Simulation summary

the reaction 1/2 [RhCl(PF3)2]2(g) + 1/6 SiH4(g) → Rh(s) + 2 PF3(g) + 1/6 SiCl2(g) + 2/3 HCl(g) was studied in CCSD(T) with measured sublimation enthalpies, where its ΔH(298 K) of reaction equals 0.92 eV.

Within CCSD(T) with measured sublimation enthalpies and rev-vdW-DF2's formation energy of the solid, the reaction Al(CH3CH(CH2)CH3)3(g) + IrH(PF3)4(g) → IrAl(s) + 3 CH3C(CH2)CH3(g) + 4 PF3(g) + 2 H2(g) is found to have a ΔH(298 K) of reaction of 2.62 eV.

Within ωB97M(2) with measured sublimation enthalpies and rev-vdW-DF2's formation energy of the solid, the reaction Ni(EtCp)2(g) + 2/3 Si3H8(g) → NiSi2(s) + 2 cyclo[C(CCH2)CHCHCHCH](g) + 17/3 H2(g) (remark: the same calculation in ωB97M-V missed its lab check) is found to have a ΔH(298 K) of reaction of 4.54 eV.

the reaction Ir(CH2CHCHCH2)Cp(g) + 47/2 H2O2(g) → Ir(s) + 9 CO2(g) + 29 H2O(g) was studied in ωB97M-V with measured sublimation enthalpies (remark: this method missed its lab check), where its ΔH(298 K) of reaction equals -78.02 eV.

the reaction 2 Ru(dmbd)(CO)3(g) + 3 SiHCl3(g) → Ru2Si3(s) + 6 C2H2(g) + 6 CO(g) + H2(g) + 9 HCl(g) (dmbd: 2,3-dimethylbutadiene) was studied in CCSD(T) with measured sublimation enthalpies and rev-vdW-DF2's formation energy of the solid, where its ΔH(298 K) of reaction equals 20.40 eV.

Within ωB97M(2) with measured sublimation enthalpies, the reaction Ru(CH2CHCHCH2)(CO)3(g) + 9/16 chd(g) → Ru(s) + 15/16 C6H6(g) + 13/16 CH2CHCHCH2(g) + 3/2 CO2(g) (chd: 1,3-cyclohexadiene) (remark: the same calculation in ωB97M-V missed its lab check) is found to have a ΔH(298 K) of reaction of -0.50 eV.

Within ωB97M(2) with measured sublimation enthalpies and rev-vdW-DF2's formation energy of the solid, the reaction 1/2 [Al(N(CH3)2)3]2(g) + CoCp(CO)2(g) + H2(g) → CoAl(s) + CH3CHCH2(g) + 3 CH3NCH2(g) + C2H4(g) + 2 CO(g) (remark: the same calculation in ωB97M-V missed its lab check) is found to have a ΔH(298 K) of reaction of 6.32 eV.

Within CCSD(T) with measured sublimation enthalpies and rev-vdW-DF2's formation energy of the solid, the reaction NbCp(CO)4(g) + 2 SiH3N(CH3)2(g) → NbSi2(s) + 2 CH3NCH2(g) + 5/3 CH3CCH(g) + 4 CO(g) + 19/6 H2(g) is found to have a ΔH(298 K) of reaction of 4.74 eV.